[r²SCAN] LuCu6N8 in Fm-3m, on the lattice of LuCu6O8: C44 = 37.33 GPa, largest on-site spin moment = 0.371 μB, Poisson's ratio (Voigt–Reuss–Hill average) = 0.380, polycrystalline longitudinal sound velocity = 5.622 km s⁻¹, shear sound speed (polycrystalline) = 2.475 km s⁻¹, Θ_D (elastic) = 355.0 K
[SevenNet-l3i5 (machine-learned potential)] Ca₂Ti₂O₅ in P4/mmm, tetragonal: C44 = 41.64 GPa, Poisson's ratio (Voigt–Reuss–Hill average) = 0.293, polycrystalline longitudinal sound velocity = 7.438 km s⁻¹, shear sound speed (polycrystalline) = 4.021 km s⁻¹, Θ_D (elastic) = 578.3 K
[WC] CeS in Fm-3m: C44 = 25.44 GPa, Poisson's ratio (Voigt–Reuss–Hill average) = 0.277, polycrystalline longitudinal sound velocity = 5.064 km s⁻¹, shear sound speed (polycrystalline) = 2.812 km s⁻¹, Θ_D (elastic) = 331.9 K
[MACE-MPA-0 (machine-learned potential)] Hf4MoCN4 in I4mm: C44 = 109.4 GPa, Poisson's ratio (Voigt–Reuss–Hill average) = 0.293, polycrystalline longitudinal sound velocity = 6.182 km s⁻¹, shear sound speed (polycrystalline) = 3.342 km s⁻¹, Θ_D (elastic) = 491.2 K
[GGA-PBEsol] SrV₂MoO₈ in C2/m, monoclinic (remark: doubtful: it relaxed to a cell whose proportions differ from the given one's by over 8%): C44 = 24.44 GPa, largest on-site spin moment = 1.029 μB, Poisson's ratio (Voigt–Reuss–Hill average) = 0.340, polycrystalline longitudinal sound velocity = 5.274 km s⁻¹, shear sound speed (polycrystalline) = 2.596 km s⁻¹, Θ_D (elastic) = 353.8 K
[MACE-MPA-0 (machine-learned potential)] AgAlTiTe₄ in I-4, tetragonal: C44 = 10.21 GPa, Poisson's ratio (Voigt–Reuss–Hill average) = 0.307, polycrystalline longitudinal sound velocity = 2.285 km s⁻¹, shear sound speed (polycrystalline) = 1.206 km s⁻¹, Θ_D (elastic) = 123.9 K
[MACE-MPA-0 (machine-learned potential)] TaPt6Sn in P4/mmm: C44 = 49.73 GPa, Poisson's ratio (Voigt–Reuss–Hill average) = 0.376, polycrystalline longitudinal sound velocity = 3.937 km s⁻¹, shear sound speed (polycrystalline) = 1.757 km s⁻¹, Θ_D (elastic) = 232.5 K
[PET-OMat-S (machine-learned potential)] LaRhSiP in P4/nmm, tetragonal: C44 = 42.03 GPa, Poisson's ratio (Voigt–Reuss–Hill average) = 0.255, polycrystalline longitudinal sound velocity = 5.290 km s⁻¹, shear sound speed (polycrystalline) = 3.034 km s⁻¹, Θ_D (elastic) = 369.4 K
[SevenNet-l3i5 (machine-learned potential)] RbKNaAs in P6₃mc, hexagonal: C44 = 8.91 GPa, Poisson's ratio (Voigt–Reuss–Hill average) = 0.266, polycrystalline longitudinal sound velocity = 3.063 km s⁻¹, shear sound speed (polycrystalline) = 1.729 km s⁻¹, Θ_D (elastic) = 174.4 K
[PET-OMAD-S (machine-learned potential)] CaIn₂CdCl₆ in R3, rhombohedral: C44 = 9.85 GPa, Poisson's ratio (Voigt–Reuss–Hill average) = 0.369, polycrystalline longitudinal sound velocity = 3.189 km s⁻¹, shear sound speed (polycrystalline) = 1.451 km s⁻¹, Θ_D (elastic) = 160.7 K
[MACE-MPA-0 (machine-learned potential)] LaAu₂Li₂ in I4/mmm, tetragonal: C44 = 16.59 GPa, Poisson's ratio (Voigt–Reuss–Hill average) = 0.338, polycrystalline longitudinal sound velocity = 2.839 km s⁻¹, shear sound speed (polycrystalline) = 1.405 km s⁻¹, Θ_D (elastic) = 168.9 K
[SevenNet-l3i5 (machine-learned potential)] Ru₂PtAl₃ in P4/mmm, tetragonal: C44 = 53.97 GPa, Poisson's ratio (Voigt–Reuss–Hill average) = 0.370, polycrystalline longitudinal sound velocity = 5.422 km s⁻¹, shear sound speed (polycrystalline) = 2.462 km s⁻¹, Θ_D (elastic) = 344.5 K
[r²SCAN] Cr₅Au₃ in P4/mmm, tetragonal (remark: doubtful: it relaxed to a cell whose proportions differ from the given one's by over 8%): C44 = 72.62 GPa, largest on-site spin moment = 3.802 μB
[GGA-PBEsol] LiTiIrSn in F-43m, cubic, on the lattice of LiHfIrSn: C44 = 76.42 GPa, Poisson's ratio (Voigt–Reuss–Hill average) = 0.280, polycrystalline longitudinal sound velocity = 4.521 km s⁻¹, shear sound speed (polycrystalline) = 2.498 km s⁻¹, Θ_D (elastic) = 327.1 K
[LDA] Mg₂Cu in Fm-3m, cubic, on the lattice of Mg2Ni: C44 = 4.54 GPa, Poisson's ratio (Voigt–Reuss–Hill average) = 0.424, polycrystalline longitudinal sound velocity = 4.939 km s⁻¹, shear sound speed (polycrystalline) = 1.797 km s⁻¹, Θ_D (elastic) = 232.4 K
[GGA-PBEsol] In4Ga2Sb3As3 in P-4m2: C44 = 32.22 GPa, Poisson's ratio (Voigt–Reuss–Hill average) = 0.290, Vickers hardness (empirical model) = 3.782 GPa, polycrystalline longitudinal sound velocity = 3.887 km s⁻¹, shear sound speed (polycrystalline) = 2.115 km s⁻¹, Θ_D (elastic) = 227.7 K
[MACE-MPA-0 (machine-learned potential)] V₇Ni in I4/mmm, tetragonal: C44 = 47.64 GPa, Poisson's ratio (Voigt–Reuss–Hill average) = 0.380, polycrystalline longitudinal sound velocity = 6.331 km s⁻¹, shear sound speed (polycrystalline) = 2.783 km s⁻¹, Θ_D (elastic) = 397.4 K
[MACE-MPA-0 (machine-learned potential)] Zr₆IrCo in I4/mmm, tetragonal: C44 = 49.10 GPa, Poisson's ratio (Voigt–Reuss–Hill average) = 0.364, polycrystalline longitudinal sound velocity = 4.544 km s⁻¹, shear sound speed (polycrystalline) = 2.100 km s⁻¹, Θ_D (elastic) = 258.8 K
[PET-MAD-S 1.6 (machine-learned potential)] GaTlF₆ in R-3, rhombohedral: C44 = 42.43 GPa, Poisson's ratio (Voigt–Reuss–Hill average) = 0.199, polycrystalline longitudinal sound velocity = 3.326 km s⁻¹, shear sound speed (polycrystalline) = 2.039 km s⁻¹, Θ_D (elastic) = 283.1 K
[GGA-PBEsol] SrCoCuZn in R3m, rhombohedral (remark: doubtful: the cell is unstable against strain in DFT): C44 = 13.48 GPa, Poisson's ratio (Voigt–Reuss–Hill average) = 0.300, polycrystalline longitudinal sound velocity = 4.231 km s⁻¹, shear sound speed (polycrystalline) = 2.261 km s⁻¹, Θ_D (elastic) = 280.4 K
[PET-OMat-S (machine-learned potential)] ScRuZn5 in P4/mmm: C44 = 46.30 GPa, Poisson's ratio (Voigt–Reuss–Hill average) = 0.344, polycrystalline longitudinal sound velocity = 4.215 km s⁻¹, shear sound speed (polycrystalline) = 2.057 km s⁻¹, Θ_D (elastic) = 266.3 K
[PET-OMat-S (machine-learned potential)] CdZn4S2Se3 in R3m: C44 = 22.21 GPa, Poisson's ratio (Voigt–Reuss–Hill average) = 0.304, polycrystalline longitudinal sound velocity = 4.356 km s⁻¹, shear sound speed (polycrystalline) = 2.312 km s⁻¹, Θ_D (elastic) = 268.9 K
[GFN1-xTB (tight binding)] In4GaBN6 in P3: C44 = 36.79 GPa, Poisson's ratio (Voigt–Reuss–Hill average) = 0.313, polycrystalline longitudinal sound velocity = 5.089 km s⁻¹, shear sound speed (polycrystalline) = 2.656 km s⁻¹, Θ_D (elastic) = 365.3 K
[HSE] Hf₂RePt in P4/mmm, tetragonal (remark: doubtful: differences from other cells or methods may come from unequal k-meshes, smearings or other settings): C44 = 83.67 GPa